Compound	Space group	System	Method	Remark	Result
ordered Ge<sub>0.2</sub>Si<sub>0.8</sub>	R-3m, No. 166	-	DFT-r2SCAN	-	calculated direct gap E<sub>g</sub>,dir 1.598 eV
Ca2 F2 S1	P-3m1, No. 164	-	DFT-HSE06	-	calculated direct gap E<sub>g</sub>,dir 4.705 eV
C2 Si1 Zr1	P6<sub>3</sub>mc, No. 186	-0.75% (0001) biaxial strain	DFT-HSE06	-	ε<sub>⊥</sub> (normal to the (0001) plane) 0.382 %
S2 Se1 Y2	Immm, No. 71	+6.75% shear deformation between [010] and [100]	GW (G0W0 from PBEsol)	-	calculated direct gap E<sub>g</sub>,dir 3.184 eV
Ga1 In3 Pd4 Sn4	P-43m, No. 215	-	DFT-PBEsol	-	bulk modulus B 93 GPa
TiIr2In	I4/mmm	-	DFT-PBEsol	-	mean density of states in a window of roughly ±0.2 eV centred on E<sub>F</sub> 0.287 states/eV per atom; average band velocity magnitude at E<sub>F</sub> 6.988 10⁵ m/s; Voigt–Reuss–Hill shear modulus 100.5 GPa; Hill-averaged Young's modulus 263.6 GPa; stiffness matrix element C11 321.4 GPa; stiffness matrix element C12 179.1 GPa
Cd2 S1 Te4 Zn3	R3m, No. 160	-	DFT-HSE06	-	mean atomic volume 29.5 A^3/atom
ordered Sn<sub>0.1</sub>Ge<sub>0.3</sub>Si<sub>0.6</sub>	I-4m2, No. 119	-	GFN1-xTB (tight binding)	without LO-TO splitting	top zone-centre optical mode 461 1/cm
Cd1 O8 S2 Sr1	R-3, No. 148	-	DFT-PBEsol	-	stiffness matrix element C33 72.62 GPa; stiffness matrix element C44 34.43 GPa; Poisson's ratio ν<sub>H</sub> in the Hill approximation 0.299; aggregate compressional wave velocity V<sub>P</sub> 4.763 km s⁻¹; polycrystalline transverse sound velocity 2.551 km s⁻¹; θ<sub>D</sub> from the mean sound velocity 365.8 K
RuPt4	I4/m	-	DFT-r2SCAN	-	lowest zone-center optical phonon frequency (negative if imaginary) 109.7 1/cm
K1 Rh1 S2	R-3m, No. 166	-	PBEsol+DMFT	-	calculated energy gap 1.49 eV
C3 Nb2 Ta1 W3	P3m1, No. 156	-	PET-OMat-S (machine-learned potential)	-	stiffness matrix element C44 102.3 GPa; Poisson's ratio ν<sub>H</sub> in the Hill approximation 0.296; aggregate compressional wave velocity V<sub>P</sub> 5.650 km s⁻¹; polycrystalline transverse sound velocity 3.040 km s⁻¹; θ<sub>D</sub> from the mean sound velocity 425.5 K